Computed values

hybrid DFT (HSE06) run on α-quartz silica, N substitutional on O, charge +1, spin 1, about C1 symmetry, nucleus: N with 2 Si at 1.80 to 1.81 Å, part of the defect and with the most spin (remark: HSE06, which gave the structure, may spread the hole too far) finished: ¹⁴N HFC principal value A_ii (lowest in magnitude) = -16.9 MHz, nitrogen-14 hyperfine interaction tensor eigenvalue with the middle absolute value = 48.4 MHz, ¹⁴N HFC tensor principal value of greatest magnitude = 49.5 MHz, core spin-polarisation contribution to the ¹⁴N Fermi contact term = -43.3 MHz
B3LYP-D4/C-PCM run on the second intermediate in the aqueous cleavage of the B-O bond of B(OH)2-OSi(OH)3 (a cluster model of borosilicate glass) by H2PO4⁻, 3 further explicit waters, etchant at 1 mol/L, associative path; at this point: adduct finished: B–O(leaving group) distance = 1.646 angstrom